{"formula": "Cu2 Fr2 Te4 Ti1", "sg": "C222", "xc": "r²SCAN+rVV10", "average net Bader charge per Fr atom [e]": 0.76, "average net Bader charge per Cu atom [e]": 0.17, "average net Bader charge per Ti atom [e]": 1.46, "average net Bader charge per Te atom [e]": -0.83}
{"formula": "Fr2 O8 P2 Zr1", "sg": "P-3m1", "xc": "r²SCAN+SOC", "spin-splitting energy ΔE (VB) [meV]": 0.00, "coefficient α of the SOC-induced valence-band spin splitting [eV Å]": 0.00, "conduction-band spin splitting [meV]": 0.00, "spin-splitting parameter α of the conduction band [eV Å]": 0.00}